Crystal & Symmetry & System & Theory & Remark & Result \\
\hline
Cu on W(110) in pseudomorphic registry & - & 1-ML overlayer & r²SCAN+rVV10 & - & work function 4.44 eV; shortest distance from the first layer to substrate W 2.54 Å; Bader charge per atom of the first layer -0.18 e; magnitude of the top layer's Hirshfeld spin moment per atom 0.00 μB; top layer's d-band centre relative to the Fermi level -2.57 eV \\
ruthenium metal & P6$_3$/mmc & freestanding 0.47-nm-diameter nanowire oriented along the [10$\bar{1}$0] direction, 6 atoms per unit cell & PBEsol on rescaled r²SCAN geometries & this method missed its lab check on elements' work functions & work function 4.08 eV \\
Pt on Hf(0001) in pseudomorphic registry & - & 3-ML overlayer & r²SCAN+rVV10 & the slab's magnetism may be an artefact & work function 5.46 eV; shortest distance from the first layer to substrate Hf 2.70 Å; magnitude of the top layer's Hirshfeld spin moment per atom 0.00 μB; top layer's d-band centre relative to the Fermi level -1.96 eV \\
one Pt atom on free-standing graphene with a single C vacancy, at 6% biaxial tension & - & where it lands, in a periodic sheet of 71 atoms & r²SCAN+rVV10 & - & work function (on the atom's side) 4.51 eV \\